When Nb7W intermetallic in I4/mmm is calculated with OFR2, the N(E) within ~0.2 eV of EF is 1.276 states/eV per atom.